With ωB97X-D3(BJ), we obtain for the reaction of NbF5 with HCOOH to form Nb(HCOO)F4 and HF in the gas phase a length of the reacting Nb–F bond in the first reactant of 1.87 angstrom, a Mayer bond order of the first reactant's reacting niobium–fluorine bond of 0.93, a Hirshfeld charge q_Nb in reactant 1 of 1.16 e, a H–O interatomic distance for the bond undergoing reaction in the second reactant of 0.97 angstrom and a Mayer bond order of the second reactant's reacting hydrogen–oxygen bond of 0.95.

Calculations on the gas-phase protolysis NbF5 + (CH3)2NNH2 → Nb(CH3N(CH3)NH)F4 + HF with ωB97X-D3(BJ) yield a length of the reacting Nb–F bond in the first reactant of 1.87 angstrom, a Mayer bond order of the first reactant's reacting niobium–fluorine bond of 0.93, a Hirshfeld charge q_Nb in reactant 1 of 1.16 e, a H–N interatomic distance for the bond undergoing reaction in the second reactant of 1.01 angstrom and a Mayer bond order of the second reactant's reacting hydrogen–nitrogen bond of 0.99.

Calculations on the transition structure for forming NbF4 and SiH3F from NbF5 and SiH3 by gas-phase abstraction (doublet path) with ωB97X-D3(BJ) yield a Nb···F separation in the bond undergoing cleavage of 1.96 angstrom, an order of the breaking niobium-fluorine bond from Mayer analysis of 0.69, a r(Si–F) for the bond being formed of 2.42 angstrom and a MBO(Si···F) for the bond being formed of 0.16.

With ωB97X-D3(BJ), we obtain for the transition state of the gas-phase ligand exchange NbF5 + Al(CH3)3 → Nb(CH3)F4 + Al(CH3)2F (singlet path, step 2 of 2) a niobium–fluorine distance for the bond that the reaction cleaves of 2.26 angstrom, a niobium-fluorine bond order from Mayer analysis for the bond that the reaction breaks of 0.25, an aluminum–carbon distance for the bond that the reaction cleaves of 2.96 angstrom, an aluminum-carbon bond order from Mayer analysis for the bond that the reaction breaks of 0.06, a niobium–carbon distance for the bond that the reaction forms of 2.18 angstrom and a Nb-C Mayer bond order (bond formed by the reaction) of 1.07.